First-principles data

| Crystal | Case | Method | Remark | Bader charge on Ni in the ground state [e] | Bader charge on Ni in the core-hole state, including the charge of the hole [e] |
|---|---|---|---|---|---|
| clean NiSi(010) surface (indexed in Pnma with b as the shortest axis) | surface Ni atom (bonded to 4 Si, and to Mg of the adsorbate; level with the adsorbate-free surface's top heavy atom) beside reacted MgCp2 (split into C5H5Mg (on Ni) and C5H5 (on Ni and Si)), surface coverage 0.89 nm⁻² | r2SCAN on r2SCAN+rVV10 geometries | the thin slab distorts; the surface is metastable, as it has a lower form; other products may be lower | -0.73 | -0.28 |
| bare NiAl(110) | surface Ni atom (bonded to 6 Al and 4 Ni, and to C of the adsorbate; 0.1 Å below the adsorbate-free surface's top heavy atom; one of 2 alike) beside reacted GaEt3 (split into C4H10Ga (on Al and Ni) and C2H5 (on Al and Ni)), coverage 1.08 per nm² | r2SCAN on r2SCAN+rVV10 geometries | other products may be lower | -1.34 | -0.57 |